V2Si4O11 (P-1, #2); r2SCAN+U; formation energy: -2.86 eV/atom
K2PtAs2 (Cmcm, #63), temperature: 300; Boltzmann equation in r2SCAN; mean width of the phonons, as a share of their frequency, at 300 K by the Boltzmann equation in r2SCAN: 11.03 %
MnPt4Cu3 (R-3m, #166); r2SCAN; volume: 14.0 Å³/atom
ScAsO3 (R3m); HSE06; magnetic moment: 0.00 μB/atom
Sr3ZnAs2O9 (P-3m1, #164); r2SCAN; volume: 11.5 Å³/atom
Th3SiBi2 (Fddd, #70); r2SCAN; volume: 31.9 Å³/atom
Rh2O3 (R-3c); derived from VASP (r2SCAN) and from the RPA on formation and cohesion (on r2SCAN's orbitals); disagreement between the RPA's formation energy and the functional's: 0.088 eV per atom
Tc3P (I-42m); r2SCAN; magnetic moment: 0.00 μB/atom